{"formula": "the reaction 4 CoAl(s) + Co(iPr-amd)2(g) → 4 AlN(s) + 5 Co(s) + 15/2 C(s) + 17/2 CH4(g)", "case": "iPr-amd: N,N'-diisopropylacetamidinate", "xc": "optB88-vdW//rev-vdW-DF2", "remark": "this method missed its lab check, putting depositions too far uphill", "reaction energy (electronic) [eV]": -12.96, "Δ_rG at 200 °C, p_i = 1 bar for every gas [eV]": -18.13, "Δ_rG at 300 °C, p_i = 1 bar for every gas [eV]": -19.04, "Δ_rG at 400 °C, p_i = 1 bar for every gas [eV]": -19.93}
{"formula": "Rh(CH3)(PF3)2 + H → Rh(PF3)2 + CH4 reaction with all species adsorbed on Rh(211)", "xc": "optB88-vdW//rev-vdW-DF2", "remark": "the same calculation in rev-vdW-DF2 missed its lab check; the barrier may be far too high, as the path may not begin at the reactant's lowest pose", "energy barrier measured from the isolated adsorbed reactants [eV]": 0.90}
{"formula": "dissociation of adsorbed Rh(CH2CHCH2)(CO)2 into adsorbed Rh(CH2CCH2)(CO)2 and an adsorbed H atom on Si-terminated MnP-type RhSi(011) (axes b < a < c)", "xc": "rev-vdW-DF2", "remark": "the barrier may be too low, as DFT didn't follow the whole path", "transition-state C–H bond length for the bond being broken [Å]": 1.72, "magnitude of the imaginary frequency at the transition state in the rigid-slab approximation [cm-1]": 790, "net adsorbate charge at the transition state from Bader analysis [e]": -1.19, "zero-point vibrational energy correction to the forward reaction barrier [eV]": -0.18}
{"formula": "gas-phase reaction Sb(NiPr2)3 → Sb(NiPr2)2 + NiPr2", "xc": "r2SCAN-D4//PBE0-D3(BJ)", "remark": "not checked against measurements", "bond strength as the dissociation enthalpy at T = 298 K [kJ/mol]": 168.2}
{"formula": "reaction AlI2* + CuI* → AlI3* + Cu* on the Al-terminated θ-CuAl2(001) surface", "xc": "optB88-vdW//rev-vdW-DF2", "remark": "the same calculation in rev-vdW-DF2 missed its lab check; the saddle is only one stage's, and another may be higher; DFT didn't follow the whole path", "energy barrier measured from the isolated adsorbed reactants [eV]": 0.52}
{"formula": "clean TiN (100) facet", "case": "bis(ethylbenzene)molybdenum adsorbed on a full inhibitor layer of 3-hexyne (bound by hexyne → C6H9* + ½ H2; 2.8 per nm²), in-plane cell area 1.78 nm²", "xc": "transition-state theory on rev-vdW-DF2//r2SCAN+rVV10", "remark": "not checked against measurements; a structure isn't fully relaxed; its electronic state is in doubt; with estimated vibrations", "Arrhenius activation energy of molecular desorption at 250 °C [eV]": 0.61, "log10 of the rate coefficient for molecular desorption in s⁻¹ at 150 °C": 11.2, "log10 of the rate coefficient for molecular desorption in s⁻¹ at 250 °C": 12.6}
{"formula": "low-density a-InGaZnO4 model with ρ = 5.53 g·cm⁻³", "case": "Zn atom (bonded to 4 O; 2.97 Å from the defect) at an O vacancy holding one H (charge -1; as H on metal; the missing O was bonded to 1 In, 1 Ga and 1 Zn; nearest metals Zn at 1.8 Å, In at 2.4 Å, Ga at 2.8 Å, In at 2.9 Å and Zn at 3.0 Å)", "xc": "DFT (r2SCAN)", "remark": "such values missed their lab check; a learned potential made the glass; metals trap two of the electrons, and in HSE06 such forms are almost never as stable as charge +1; includes a lasting rearrangement of the glass", "⁶⁷Zn quadrupolar coupling constant C_Q [MHz]": 6.7, "η_Q": 0.57}
{"formula": "gas-phase dissociative ionization e⁻ + tBuOH → tBu + OH⁺ + 2 e⁻", "case": "parent molecule: tert-butanol", "xc": "B2GP-PLYP-D3(BJ)//ωB97X-D3(BJ)", "remark": "this method's mean absolute error is over its lab check's limit", "0 K thermochemical threshold energy [eV]": 16.87}
{"formula": "Ca2In", "sg": "Pnma", "case": "r2SCAN structure, axes b < a < c", "xc": "LAK", "resistivity–mean free path product for transport along a, constant-λ approximation [×10⁻¹⁶ Ω m²]": 35.6, "b-axis ρ₀λ figure of merit in the constant-mean-free-path approximation [×10⁻¹⁶ Ω m²]": 28.2, "resistivity–mean free path product for transport along c, constant-λ approximation [×10⁻¹⁶ Ω m²]": 59.8, "resistivity-mean free path product ρλ in the constant-λ approximation (from the orientationally averaged conductivity) [×10⁻¹⁶ Ω m²]": 37.4}
{"formula": "reaction Ni(dmap)* → Ni(CH3N(CH3)CH2C(CH3)O)* + H* on Ni/Si-terminated NiSi(010) (axes b < a < c)", "case": "dmap: 1-dimethylamino-2-propoxide", "xc": "RPBE//rev-vdW-DF2", "remark": "this method puts whole depositions too far uphill", "reaction energy with each species adsorbed separately [eV]": 0.48}
{"formula": "Al3Sc", "sg": "Pm-3m", "case": "free-standing 0.72 nm thick (110) film, 5 atomic layers, both faces Al-terminated, with 4.2 N atoms/nm² adsorbed in an ordered layer on the top face, 300 K, current along [001]", "xc": "PBEsol on rescaled r2SCAN geometries", "remark": "not checked against measurements", "ballistic conductance per unit width at E − E_F = -0.2 eV [G₀/nm]": 5.68, "ballistic conductance per unit width at E − E_F = -0.1 eV [G₀/nm]": 5.56, "ballistic conductance per unit width at E − E_F = +0.1 eV [G₀/nm]": 3.52, "ballistic conductance per unit width at E − E_F = +0.2 eV [G₀/nm]": 3.44}
{"formula": "amorphous In-Ga-Zn-O (In:Ga:Zn = 2:2:1)", "case": "O atom (bonded to 2 Ga and 2 Zn at 1.92 to 2.13 Å), defect-free, melt-quenched sample 6", "xc": "LAK on r2SCAN geometries", "remark": "such values missed their lab check; a learned potential made the glass", "C_Q (e²qQ/h) of ¹⁷O [MHz]": -3.16}